Simulation summary

Rh<sub>5</sub>Cu<sub>2</sub>GaB<sub>2</sub> (P4/mbm) | r2SCAN | bandwidth of hyperbolic dispersion: 0.00 eV | average interband contribution to Im(ε) in the 800–2500 nm range: 38